TiPbBa$_2$O$_6$ (space group Fm-3m) by r2SCAN+rVV10 → magnetic moment 0.00 μB per atom
Hf$_2$SiAs$_3$ (space group P-4m2) by DFT-r2SCAN → magnetic moment 0.00 μB per atom
zinc tin nitride (space group Pmc2$_1$) by DFT-r2SCAN → magnetic moment 0.00 μB per atom
Ta$_4$LiSe$_8$ (space group P6$_3$/mmc) by r2SCAN+rVV10 → magnetic moment 0.00 μB per atom
Na8Mg9Al6SiP16 (space group P1) by HSEsol → magnetic moment 0.00 μB per atom
LiSc2PSe2 (space group P-3m1) by r2SCAN+rVV10 → magnetic moment 0.00 μB per atom
Al$_2$MoWLiB$_2$ (space group Cmcm) by DFT-r2SCAN → magnetic moment 0.00 μB per atom
Ir$_{11}$La$_4$ (space group P-3m1) by DFT-r2SCAN → magnetic moment 0.00 μB per atom
Ta2O5 (space group P42/mmc) by DFT-r2SCAN → magnetic moment 0.00 μB per atom
RbYTi2O6 (space group P4/mmm) by r2SCAN+rVV10 → magnetic moment 0.00 μB per atom
V$_{12}$Li$_5$O$_{30}$ (space group Amm2) by DFT-r2SCAN (remark: the magnetic order is undecided) → magnetic moment 0.06 μB per atom
NiCs$_2$O$_4$ (space group Pnma) by DFT-r2SCAN → magnetic moment 0.00 μB per atom
BiY$_4$Sb$_3$ (space group P6$_3$/mmc) by DFT-r2SCAN → magnetic moment 0.00 μB per atom
Ti$_3$N$_2$ (space group Pbcn) by DFT-r2SCAN → magnetic moment 0.00 μB per atom
Ca7Ga16CrSe16S16 (space group P2) by r2SCANh (remark: the magnetic order is undecided) → magnetic moment 0.07 μB per atom
double perovskite WMgLaNaO$_6$ (space group P2$_1$) by r2SCAN+U → magnetic moment 0.00 μB per atom